1. hexagonal Cs3Ag2SnAs3 (space group P-62m, No. 189): HSEsol calculated E_g^dir 0.49 eV, ρ 5.42 g/cm^3